First-principles data

## SiC (P6₃mc, no. 186), 4H polytype, in shear on (0001) along [2-1-10], other stresses relaxed
r²SCAN results
length of the most stretched Si–C bond at 17.5% shear strain: 1.949 angstrom
length of the most stretched Si–C bond at 21% shear strain: 1.963 angstrom
length of the most stretched Si–C bond at 24.5% shear strain: 1.977 angstrom
length of the most stretched Si–C bond at 28% shear strain: 1.990 angstrom
length of the most stretched Si–C bond at 31.5% shear strain: 1.999 angstrom
length of the most stretched Si–C bond at 33.2% shear strain: 2.002 angstrom